Simulation summary

NbBr5 (space group Pnma) by rev-vdW-DF2 -> relative energy of a competing P-1 phase (this structure = 0) 0.001 eV/atom